At the PBEsol level, Li2Nb2O3Te3 in R3 shows an E_f of -1.27 eV/atom.

According to rSCAN, MoSnTe4 in P2/m (remark: doubtful: it includes the strain energy of another functional's geometry) has an E_f of -0.09 eV/atom.

At the r²SCAN level, Y4S5O in Cm (remark: doubtful: it includes the strain energy of another functional's geometry) shows an E_f of -2.61 eV/atom.

At the vdW-DF-cx level, LiNi2Si in P63/mmc (remark: doubtful: it includes the strain energy of another functional's geometry) shows an E_f of -0.28 eV/atom.